At the SevenNet-l3i5 (machine-learned potential) level, hexagonal Ga1 Nb1 Ni6 in P-6m2, no. 187 shows a single-crystal elastic constant C44 of 51.73 GPa, a Poisson's ratio (Voigt–Reuss–Hill average) of 0.365, a speed of sound (longitudinal, polycrystalline) of 5.757 km/s, a transverse elastic wave velocity in the polycrystal of 2.654 km/s and a θD from elastic constants of 390.0 K.

According to PET-MAD-S 1.6 (machine-learned potential), CsSbTe2 in R3m has a single-crystal elastic constant C44 of 16.15 GPa, a Poisson's ratio (Voigt–Reuss–Hill average) of 0.283, a speed of sound (longitudinal, polycrystalline) of 2.782 km/s, a transverse elastic wave velocity in the polycrystal of 1.530 km/s and a θD from elastic constants of 148.4 K.

At the PBEsol level, cubic Cu1 Ir1 Mg1 Zr1 in F-43m, no. 216 shows a single-crystal elastic constant C44 of 72.85 GPa, a Poisson's ratio (Voigt–Reuss–Hill average) of 0.357, a speed of sound (longitudinal, polycrystalline) of 4.683 km/s, a transverse elastic wave velocity in the polycrystal of 2.207 km/s and a θD from elastic constants of 293.3 K.

At the PET-OMat-S (machine-learned potential) level, BeAl2SiP4 in I-42m shows a single-crystal elastic constant C44 of 72.06 GPa, a Poisson's ratio (Voigt–Reuss–Hill average) of 0.227, a speed of sound (longitudinal, polycrystalline) of 8.244 km/s, a transverse elastic wave velocity in the polycrystal of 4.897 km/s and a θD from elastic constants of 606.4 K.

At the SevenNet-0 (machine-learned potential) level, RbYSeTe in R3m shows a single-crystal elastic constant C44 of 14.48 GPa, a Poisson's ratio (Voigt–Reuss–Hill average) of 0.296, a speed of sound (longitudinal, polycrystalline) of 3.242 km/s, a transverse elastic wave velocity in the polycrystal of 1.744 km/s and a θD from elastic constants of 178.0 K.

At the MACE-MPA-0 (machine-learned potential) level, tetragonal Cu1 Ga1 Sn1 Te4 in I-4, no. 82 shows a single-crystal elastic constant C44 of 19.49 GPa, a Poisson's ratio (Voigt–Reuss–Hill average) of 0.271, a speed of sound (longitudinal, polycrystalline) of 2.920 km/s, a transverse elastic wave velocity in the polycrystal of 1.636 km/s and a θD from elastic constants of 170.7 K.

According to HSE06, cubic Ag1 Hf1 In1 Pd1 in F-43m, no. 216 has a single-crystal elastic constant C44 of 76.04 GPa and a Poisson's ratio (Voigt–Reuss–Hill average) of 0.381.

According to PET-MAD-S 1.6 (machine-learned potential), tetragonal Al1 Mg6 Si1 in P4/mmm, no. 123 has a single-crystal elastic constant C44 of 33.91 GPa, a Poisson's ratio (Voigt–Reuss–Hill average) of 0.238, a speed of sound (longitudinal, polycrystalline) of 6.561 km/s, a transverse elastic wave velocity in the polycrystal of 3.846 km/s and a θD from elastic constants of 468.8 K.

At the PET-OMat-S (machine-learned potential) level, trigonal Cu1 Pd2 Sn2 in P-3m1, no. 164 shows a single-crystal elastic constant C44 of 28.08 GPa, a Poisson's ratio (Voigt–Reuss–Hill average) of 0.414, a speed of sound (longitudinal, polycrystalline) of 3.595 km/s, a transverse elastic wave velocity in the polycrystal of 1.374 km/s and a θD from elastic constants of 173.9 K.

According to HSE03, cubic Cu1 Hf1 In1 Pd1 in F-43m, no. 216 has a single-crystal elastic constant C44 of 79.28 GPa and a Poisson's ratio (Voigt–Reuss–Hill average) of 0.352.

At the LDA level, hexagonal As1 Au1 Ca1 in P63mc, no. 186 shows a single-crystal elastic constant C44 of 34.14 GPa, a Poisson's ratio (Voigt–Reuss–Hill average) of 0.281, a speed of sound (longitudinal, polycrystalline) of 3.789 km/s, a transverse elastic wave velocity in the polycrystal of 2.093 km/s and a θD from elastic constants of 252.1 K.

At the PET-OMAD-S (machine-learned potential) level, tetragonal Al1 In1 Mg1 S4 in I-4, no. 82 shows a single-crystal elastic constant C44 of 28.17 GPa, a highest zone-center phonon frequency of the computed cell of 441.8 1/cm, a Poisson's ratio (Voigt–Reuss–Hill average) of 0.290, a speed of sound (longitudinal, polycrystalline) of 4.298 km/s, a transverse elastic wave velocity in the polycrystal of 2.339 km/s and a θD from elastic constants of 271.5 K.

According to PET-OMAD-S (machine-learned potential), tetragonal Hf1 N4 Nb1 Ti2 in I4/mmm, no. 139 has a single-crystal elastic constant C44 of 93.82 GPa, a Poisson's ratio (Voigt–Reuss–Hill average) of 0.284, a speed of sound (longitudinal, polycrystalline) of 7.323 km/s, a transverse elastic wave velocity in the polycrystal of 4.022 km/s and a θD from elastic constants of 615.2 K.

At the MACE-MPA-0 (machine-learned potential) level, Co6N in P-31m shows a single-crystal elastic constant C44 of 80.69 GPa, a Poisson's ratio (Voigt–Reuss–Hill average) of 0.290, a speed of sound (longitudinal, polycrystalline) of 5.882 km/s, a transverse elastic wave velocity in the polycrystal of 3.197 km/s and a θD from elastic constants of 491.4 K.

At the EAM (force field) level, tetragonal Al3 Pt4 W1 in P4/mmm, no. 123 (remark: doubtful: it relaxed to a cell whose proportions differ from the given one's by over 8%) shows a single-crystal elastic constant C44 of 60.66 GPa, a Poisson's ratio (Voigt–Reuss–Hill average) of 0.378, a speed of sound (longitudinal, polycrystalline) of 4.179 km/s, a transverse elastic wave velocity in the polycrystal of 1.849 km/s and a θD from elastic constants of 249.6 K.

According to SevenNet-l3i5 (machine-learned potential), tetragonal Ca1 Ir2 Zr1 in P4/mmm, no. 123 has a single-crystal elastic constant C44 of 28.96 GPa, a Poisson's ratio (Voigt–Reuss–Hill average) of 0.330, a speed of sound (longitudinal, polycrystalline) of 3.673 km/s, a transverse elastic wave velocity in the polycrystal of 1.851 km/s and a θD from elastic constants of 228.9 K.

At the MACE-MPA-0 (machine-learned potential) level, tetragonal Ag3 Mn1 S4 in I-42m, no. 121 shows a single-crystal elastic constant C44 of 14.30 GPa, a Poisson's ratio (Voigt–Reuss–Hill average) of 0.408, a speed of sound (longitudinal, polycrystalline) of 3.865 km/s, a transverse elastic wave velocity in the polycrystal of 1.525 km/s and a θD from elastic constants of 182.3 K.

At the PET-MAD-S 1.6 (machine-learned potential) level, tetragonal Al8 N1 P7 in P-4m2, no. 115 shows a single-crystal elastic constant C44 of 72.79 GPa, a Poisson's ratio (Voigt–Reuss–Hill average) of 0.246, a Vickers hardness HV from an empirical formula of 8.401 GPa, a speed of sound (longitudinal, polycrystalline) of 8.212 km/s, a transverse elastic wave velocity in the polycrystal of 4.768 km/s and a θD from elastic constants of 590.9 K.

At the PET-OMat-S (machine-learned potential) level, Mn2GaBi3 in P-4m2 shows a single-crystal elastic constant C44 of 1.79 GPa, a Poisson's ratio (Voigt–Reuss–Hill average) of 0.438, a speed of sound (longitudinal, polycrystalline) of 2.670 km/s, a transverse elastic wave velocity in the polycrystal of 0.890 km/s and a θD from elastic constants of 106.3 K.

According to PET-OMAD-S (machine-learned potential), trigonal Ag2 Na1 Rb1 Se2 in P-3m1, no. 164 has a single-crystal elastic constant C44 of 14.05 GPa, a Poisson's ratio (Voigt–Reuss–Hill average) of 0.282, a speed of sound (longitudinal, polycrystalline) of 3.200 km/s, a transverse elastic wave velocity in the polycrystal of 1.762 km/s and a θD from elastic constants of 200.4 K.

According to PET-MAD-S 1.6 (machine-learned potential), trigonal Be4 S5 Se3 Zn4 in P3m1, no. 156 has a single-crystal elastic constant C44 of 38.10 GPa, a Poisson's ratio (Voigt–Reuss–Hill average) of 0.265, a speed of sound (longitudinal, polycrystalline) of 5.815 km/s, a transverse elastic wave velocity in the polycrystal of 3.289 km/s and a θD from elastic constants of 414.9 K.

At the PET-OMAD-S+D3(BJ) (machine-learned potential) level, trigonal Cd7 Mg1 S1 Se7 in P3m1, no. 156 shows a single-crystal elastic constant C44 of 10.90 GPa, a Poisson's ratio (Voigt–Reuss–Hill average) of 0.395, a speed of sound (longitudinal, polycrystalline) of 3.656 km/s, a transverse elastic wave velocity in the polycrystal of 1.521 km/s and a θD from elastic constants of 171.6 K.

According to PBEsol, tetragonal Ga1 Si2 Y2 in P4/mbm, no. 127 has a single-crystal elastic constant C44 of 83.77 GPa, a Poisson's ratio (Voigt–Reuss–Hill average) of 0.226, a speed of sound (longitudinal, polycrystalline) of 5.532 km/s, a transverse elastic wave velocity in the polycrystal of 3.291 km/s and a θD from elastic constants of 400.7 K.

At the PET-OMAD-S (machine-learned potential) level, rhombohedral In1 P1 S1 Zn1 in R3m, no. 160 shows a single-crystal elastic constant C44 of 25.94 GPa, a Poisson's ratio (Voigt–Reuss–Hill average) of 0.299, a speed of sound (longitudinal, polycrystalline) of 4.909 km/s, a transverse elastic wave velocity in the polycrystal of 2.630 km/s and a θD from elastic constants of 309.4 K.

According to MACE-MPA-0+D3(BJ) (machine-learned potential), rhombohedral Sb1 Si1 Te3 in R-3, no. 148 has a single-crystal elastic constant C44 of 11.46 GPa and a Poisson's ratio (Voigt–Reuss–Hill average) of 0.254.

According to MACE-MPA-0+D3(BJ) (machine-learned potential), rhombohedral Bi4 S1 Se3 Te2 in R3m, no. 160 has a single-crystal elastic constant C44 of 18.76 GPa and a Poisson's ratio (Voigt–Reuss–Hill average) of 0.306.

At the PET-OMAD-S (machine-learned potential) level, Cd3SnSeTe3 in P4/mmm shows a single-crystal elastic constant C44 of 16.73 GPa, a Poisson's ratio (Voigt–Reuss–Hill average) of 0.305, a speed of sound (longitudinal, polycrystalline) of 3.417 km/s, a transverse elastic wave velocity in the polycrystal of 1.810 km/s and a θD from elastic constants of 201.2 K.

According to MACE-MPA-0 (machine-learned potential), tetragonal Cd2 Se1 Te3 Zn2 in P-4m2, no. 115 has a single-crystal elastic constant C44 of 21.85 GPa, a Poisson's ratio (Voigt–Reuss–Hill average) of 0.331, a speed of sound (longitudinal, polycrystalline) of 3.433 km/s, a transverse elastic wave velocity in the polycrystal of 1.726 km/s and a θD from elastic constants of 182.5 K.

According to HSE06, trigonal Cl6 In1 Rb1 Sn1 in P312, no. 149 has a single-crystal elastic constant C44 of 5.20 GPa, a Poisson's ratio (Voigt–Reuss–Hill average) of 0.376, a speed of sound (longitudinal, polycrystalline) of 2.498 km/s, a transverse elastic wave velocity in the polycrystal of 1.114 km/s and a θD from elastic constants of 114.7 K.

According to PET-MAD-S 1.6 (machine-learned potential), trigonal C3 Ge1 Nb1 W1 in P3m1, no. 156 has a single-crystal elastic constant C44 of 54.01 GPa, a Poisson's ratio (Voigt–Reuss–Hill average) of 0.330, a speed of sound (longitudinal, polycrystalline) of 5.938 km/s, a transverse elastic wave velocity in the polycrystal of 2.993 km/s and a θD from elastic constants of 424.5 K.

According to PET-OMat-S (machine-learned potential), trigonal Al8 Lu1 Zr3 in P3m1, no. 156 has a single-crystal elastic constant C44 of 77.68 GPa, a Poisson's ratio (Voigt–Reuss–Hill average) of 0.195, a speed of sound (longitudinal, polycrystalline) of 6.459 km/s, a transverse elastic wave velocity in the polycrystal of 3.976 km/s and a θD from elastic constants of 497.2 K.

According to MACE-MPA-0 (machine-learned potential), rhombohedral Ga5 Zn3 in R-3m, no. 166 has a single-crystal elastic constant C44 of 15.09 GPa, a Poisson's ratio (Voigt–Reuss–Hill average) of 0.426, a speed of sound (longitudinal, polycrystalline) of 3.111 km/s, a transverse elastic wave velocity in the polycrystal of 1.116 km/s and a θD from elastic constants of 145.0 K.